Computed values

At the r2SCAN level, a neutral Ti-site vacancy (site 3 of 4) in Ti₄NbCN₄ in R3m (40-atom cell) shows a mean outward shift of the defect site's first shell of neighbours of 0.075 Å and a largest shift of a host atom of 0.145 Å.

At the MACE-MPA-0 (machine-learned potential) level, neutral Mg on the Sc site (site 2 of 2) in MgSc₄Ag₅ in P4/mmm (40-atom cell, from the pure elements) shows a formation energy of 0.11 eV.

According to r2SCAN, MnCuGa in P63/mmc has a density of states within about 0.4 eV of the Fermi level of 0.470 states/eV per atom, a spin polarisation near the Fermi level of -39.58 % and a largest spin moment on one atom of 3.415 μB.

According to BEEF-vdW, a neutral Sn vacancy in Pd4Cu3Sn2 in C2/m (36-atom cell, from the pure elements) (remark: doubtful: it includes the strain energy of another functional's geometry) has a formation energy of 1.42 eV.

According to PBEsol+DMFT, PtNi2Si4 in R-3m has a largest lasting moment of a d shell in the paramagnet of 0.000 μB, a largest instantaneous moment of a d shell of 0.970 μB and a mass enhancement of the quasiparticles of 1.043.

According to HSE06, a Si dopant on an Al site (site 2 of 5) in Ga₃Al₅P₅As₃ in Cm (5% Si) has a calculated widest gap near the Fermi level of 2.001 eV and a calculated gap between filled and empty levels of 0.000 eV.

At the r2SCAN level, a Ta dopant on a W site in WCrCo₂ in P4/mmm (1 in 8) shows a lattice constant a of 3.608 Å, a lattice constant c of 3.614 Å, a mean distance from the doped site to its 12 nearest neighbours of 2.579 Å and a change in volume per atom of 0.518 %.

According to BEEF-vdW, a (100)-oriented surface of YPd₅Al₂ in I4/mmm (4.1 Å film) has a calculated band gap of 0.00 eV.

According to r2SCAN, a neutral interstitial H atom in Au₂AgCuIn₂ in P4̄m2 (24-atom cell) has a largest shift of a host atom of 0.247 Å.

At the HSE06 level, TiMnO₄ in P2/c (remark: not the ground state) shows a lattice constant a of 4.406 Å, a lattice constant b of 5.368 Å, a lattice constant c of 4.853 Å, a density of 4.828 g/cm³, a mean distance to the nearest neighbour of 1.890 Å and a β of the conventional cell of 91.44 °.

According to PBEsol, a Lu dopant on a Mn site in MnCo₂Ge in Fm3̄m (1 in 8) has a density of states within about 0.4 eV of the Fermi level of 0.416 states/eV per atom, a spin polarisation near the Fermi level of 58.60 %, a net spin moment of the cell of 36 μB and a largest spin moment on one atom of 3.068 μB.

According to PET-OMAD-S+D3(BJ) (machine-learned potential), a neutral Ge-on-Pt antisite in HfPtGe in Pnma (24-atom cell, from the pure elements) has a formation energy of 2.47 eV.